First-principles data

Within r²SCAN+rVV10, an unsupported 8-cation-layer (011) slab cleaved from ferroelectric o-HfO₂ (Pca21) (polar axis c, with 2 H2O taken up on each face per 37 Å² cell) (remark: not checked against measurements) is found to have an effective CN in cation plane 7, counted from the surface toward which the polarization points of 6.5 and an effective CN in cation plane 8, counted from the surface toward which the polarization points of 6.4. a free-standing (011) film of 8 cation layers cut from polar orthorhombic (Pca21) Hf0.5Zr0.5O2 (polar axis c, Hf and Zr in alternate planes, bare, faces named by its polarization as cut) was studied in r²SCAN+rVV10 (remark: not checked against measurements; the film left that phase as it relaxed, and what it became depends on the search), where its effective CN in cation plane 7, counted from the surface toward which the polarization points equals 6.5 and its effective CN in cation plane 8, counted from the surface toward which the polarization points equals 5.6. a free-standing (001) film of 8 cation layers cut from polar orthorhombic (Pca21) ZrO2 (polar axis c, with 2 H2O taken up on each face per 27 Å² cell, faces named by its polarization as cut) was studied in r²SCAN+rVV10 (remark: not checked against measurements; the film left that phase as it relaxed, and what it became depends on the search), where its effective CN in cation plane 7, counted from the surface toward which the polarization points equals 6.7 and its effective CN in cation plane 8, counted from the surface toward which the polarization points equals 6.7.